DFT results

## Hf2CN [P-3m1]
PET-MAD-S 1.6 (machine-learned potential) results
volume: 12.0 Å³ per atom

## YTeCl [P63mc]
PET-OMat-S (machine-learned potential) results
remark: doubtful: it relaxed to a cell whose proportions differ from the given one's by over 8%
volume: 35.5 Å³ per atom